Computed values

Task: estimate the PBEsol on HSE06 geometries result for a germanium substitutional on nitrogen in wurtzite gallium nitride (charge 0, spin 1/2, about C1 symmetry, nucleus: Ga with 4 N at 1.93 to 1.95 Å, 4.94 Å from the atom with the most spin) (remark: the isotropic part lacks core polarization).
Answer: gallium-69 contact hyperfine constant 32.4 MHz and dipolar hyperfine coupling T(⁶⁹Ga) (A∥ = A_iso + 2T) 3.27 MHz